[the study of doping limits (r2SCAN, against HSE06's band edges)] Cu₂CdO₄ (I4₁/a, No. 88): lowest Fermi level attainable by p-type doping, referenced to the VBM = 0.20 eV, n-type doping limit below the conduction band minimum = -1.56 eV
[r2SCAN] K₃SrCaY₃Mn₄O₁₆ (P1̄, No. 2): weighted surface energy γ̄ (Wulff shape) = 0.56 J/m², area fraction of the dominant facet family in the Wulff shape = 66 %, ECS flatness = 3.33, energy of formation for a particle 5 nanometres in size = -2.613 eV/atom
[HSE06] KAl₆O₂N₅ (P4̄m2, No. 115): calculated smallest valence-to-conduction band separation at the same k-point = 4.95 eV
[r2SCAN] Sc4Hf2C5 (P2/m): density ρ = 6.43 g/cc, cohesive energy = 6.81 eV/atom, DOS at E_F = 0.348 per eV per atom
[r2SCAN+rVV10] Cd₃TeSe₂ (Fdd2, No. 43): mean atomic volume = 30 Å^3/atom
[r2SCAN] CaLaAl₂O₅F (Pmma, No. 51): formation energy per atom = -3.5 eV/atom
[PBEsol] niobium diboride (P3̄m1, No. 164): mean atomic volume = 10 Å^3/atom
[PBEsol] Pt₂TlSi (Pmmn, No. 59): mean atomic volume = 18 Å^3/atom
[r2SCAN] HfTiPd₂ (I4/mmm, No. 139): density ρ = 10.91 g/cc, energy above the lowest-energy combination of other phases = 94 meV atom⁻¹, cohesive energy = 5.37 eV/atom, DOS at E_F = 0.80 per eV per atom
[PBEsol] LaRh2B2 (I4/mmm), (105) surface: E_vac − E_F = 3.2 eV
[r2SCANh] rutile TiO2 (P42/mnm): calculated energy gap = 3.1 eV; vs measured: band gap 3.05 eV (rutile, crystalline)
[r2SCAN] PbPr6O4(PO4)4 (P-1), (010) surface, against: InP (remark: about 1.6 eV less on a face of like energy; a learned potential puts a cut that couldn't be used 0.09 J/m² lower; 4f levels left out): ionisation energy I at the semilocal level = 7.89 eV
[r2SCAN] tetragonal potassium antimony hexafluoride (P4₂/mcm, No. 132), (102)-oriented surface: E_vac − E_VBM = 10.0 eV
[r2SCAN] ScTaRe₃Al (P6₃mc, No. 186): mean formation energy of a set of vacancies = 3.07 eV
[r2SCAN] GeAs₂O₅ (P2₁, No. 4): bulk elastic modulus = 13 GPa
[r2SCAN] ZrSn₂ (Cmcm, No. 63), (001)-oriented surface: E_vac − E_F = 4.1 eV